Simulation summary

DFT-r2SCAN predicts that K2NaBiF6 (P21/c) has an electron mass (at 11° from [10−1]) of 1.4 m_e, an electron mass (along b) of 1.7 m_e and an electron mass (at 24° from [101]) of 1.8 m_e.
r2SCAN+rVV10 predicts that P2H (C2/m) has an electron mass (along b) of 0.26 m_e, an electron mass (at 18° from [101]) of 0.53 m_e and an electron mass (at 24° from c) of 0.99 m_e.
DFT-r2SCAN gives Ca<sub>8</sub>P<sub>5</sub>Cl (I-4, tetragonal) an electron mass (in the ab plane) of 2.7 m_e and an electron mass (along c) of 0.58 m_e.
DFT-r2SCAN predicts that Li2CaHgCl6 (R3) has an electron mass (in the ab plane) of 1.1 m_e and an electron mass (along c) of 1.0 m_e.